DFT results

## Y2Rh4Ge3Sb (space group P-4m2)
r²SCAN results
average volume per atom: 18.3 Å3/atom